DFT results

compound & case & theory & remark & lg(k$_{des}$/s⁻¹) for gaseous product desorption, T = 250 °C & log10 of the reactive sticking probability at 250 °C \\
\hline
methylated amorphous SiO2 (a model of SiOCH), with 2.8 Si-CH3 and 1.4 OH per nm² & reaction O-H* + HfCl4 → O-HfCl3* + HCl at a full inhibitor layer of acetic acid (bound by AcOH + OH* → C2H3O2* + H2O; 0.7 per nm²), 1.45 nm² cell, gas at 10 Pa & transition-state theory on r2SCAN+rVV10 & not checked against measurements; one patch of a glass that a learned potential made; the slab may have a lower form; with estimated vibrations & 12.3 & -6.6 \\